Simulation summary

With optB88-vdW//PBE0-D3(BJ), we obtain for the gas-phase reaction CF2CCHC(CF2)OH → CF2CCHC(CF2)O + H a reaction enthalpy at 298 K of 327.1 kJ/mol.
Calculations on Si substituting for Al at the 180° domain wall on (10-10) in wurtzite AlN (IDB* zigzag wall, q = +1, 93 Å² of wall per defect, wall kept planar as it moves) with HSE06 on r2SCAN+rVV10 geometries (remark: not checked against measurements; uncorrected for its images' field, which can attract the wall) yield a barrier for the wall to step through the defect (easier direction) of 3.577 eV, a barrier for the wall to step through the defect (harder direction) of 3.711 eV, a highest overall climb for the wall to pass the defect (easier direction) of 3.616 eV and a highest overall climb for the wall to pass the defect (harder direction) of 3.711 eV.